Calculated properties

Calculations on ordered Cd0.5Zn0.5S (R3m, rhombohedral) with rev-vdW-DF2 yield a theoretical density of 4.47 g/cm^3 and an energy relative to the most stable decomposition products of 29 meV/atom. Calculations on Cs2CuNbTe4 (Pbcm, orthorhombic) with r2SCAN yield a theoretical density of 4.83 g/cm^3 and an atomisation energy per atom of 3.40 eV atom⁻¹. With r2SCAN, we obtain for InNb6S8 (P-3, trigonal) a theoretical density of 5.61 g/cm^3, an energy relative to the most stable decomposition products of -1 meV/atom, an atomisation energy per atom of 5.51 eV atom⁻¹ and a DOS(E_F) of 0.19 per eV per atom. With r2SCAN+rVV10, we obtain for Ge4I4O3Rb8S13Sb4 (P1, triclinic) a theoretical density of 3.65 g/cm^3, an energy relative to the most stable decomposition products of 125 meV/atom and an atomisation energy per atom of 3.44 eV atom⁻¹. Calculations on 2H-MoS2 with r2SCAN+D4 yield a theoretical density of 4.88 g/cm^3 and an energy relative to the most stable decomposition products of -255 meV/atom. In experiments on it, the density is 4.9982 g/cm³ (molybdenite, 299 K, X-ray diffraction). Calculations on CoMn2O3 (Cmc21, orthorhombic) with r2SCAN+U yield a theoretical density of 4.68 g/cm^3. With r2SCAN, we obtain for Ge2O7Sm2 pyrochlore a theoretical density of 7.27 g/cm^3. Calculations on GaLaN2 (I-42d, tetragonal) with r2SCAN yield a theoretical density of 6.77 g/cm^3, an energy relative to the most stable decomposition products of 146 meV/atom and an atomisation energy per atom of 5.05 eV atom⁻¹.